According to DFT (r2SCAN), LaNi2Ge2 (100) (I4/mmm) (4.2 Å film) (remark: doubtful) has an average DOS within approximately ±0.2 eV of the Fermi level of 0.803 states/eV per atom. According to DFT (r2SCAN), Fe substituting for W in ThWB4 (Cmmm) (1 in 4) has an average DOS within approximately ±0.4 eV of the Fermi level of 0.240 states/eV per atom, a DOS spin polarization near E_F of -2.03 %, a total magnetic moment per cell of 3.676 Bohr magnetons and a maximum atom-resolved spin moment of 2.742 Bohr magnetons. At the DFT (PBE) level, the Fe_Ti defect in Ba2TiSnO6 (Pmm2) (1 in 4) shows a total magnetic moment per cell of 4 Bohr magnetons and a maximum atom-resolved spin moment of 2.752 Bohr magnetons. At the HSE06@PBE level, the (11-20) surface of BaHgO2 (R-3m) (6.3 Å film) shows a theoretical electronic band gap of 3.44 eV. At the DFT (PBE) level, Ge3C (R3m) shows an average DOS within approximately ±0.4 eV of the Fermi level of 0.134 states/eV per atom. According to PBE+D3(BJ), CaAgAs (11-20) (P6_3/mmc) (11.1 Å film) has an E_vac − E_CBM of 3.82 eV. At the DFT (PBEsol) level, the (001) surface of Pt (Fm-3m) (15.9 Å film) shows an average DOS within approximately ±0.2 eV of the Fermi level of 1.991 states/eV per atom. According to DFT (r2SCAN), Sb substituting for Ge (6-fold site) in Ge3Si3N8 (Imm2) (1 in 6) has a unit-cell edge length a of 5.686 Å, a lattice constant b of 5.748 Å, a cell parameter along the c axis of 8.061 Å, a ⟨d⟩ from the doped site to its 6 NNs of 2.066 Å and an atomic volume change ΔΩ/Ω_0 of 3.689 %.